DFT results

Y₂RhSi₂ (C2/m) by r2SCAN meta-GGA → D_calc 5.70 g/cm^3, signed distance to the hull of all other phases (positive above) -4 meV/atom, atomization energy per atom 5.64 eV per atom, Fermi-level density of states 0.40 per eV per atom